Calculated properties

When Na₂CaV₂O₆ in I4/mmm is calculated with r²SCAN+U, the mean atomic volume is 12.2 Å³ per atom.